clean tungsten (110) surface, reaction Hf(NMe2)4 → C8H23HfN4* + H* (by C-H scission; Hf(NMe2)4 = tetrakis(dimethylamido)hafnium) at a full inhibitor layer of (dimethylamino)dimethyl(octyl)silane (bound by SiMe2(nOct)(NMe2) → SiC11H26N* + CH3*; 1.3 per nm²), 1.48 nm² cell, gas at 10 Pa
functional: transition-state theory on optB88-vdW//r2SCAN+rVV10
remark: not checked against measurements; with estimated vibrations
log10 of the reaction probability per impingement at T = 250 °C: -10.5

clean ruthenium (0001) surface, tris(dimethylamino)silane adsorbed on a full inhibitor layer of butanethiol (bound by BuSH → C4H9S* + ½ H2; 5.7 per nm²), 1.57 nm² cell, gas at 10 Pa
functional: transition-state theory on optB88-vdW//r2SCAN+rVV10
remark: not checked against measurements; with estimated vibrations
base-10 logarithm of the equilibrium fractional coverage of the intact adsorbate at 250 °C, without reactions: -8.2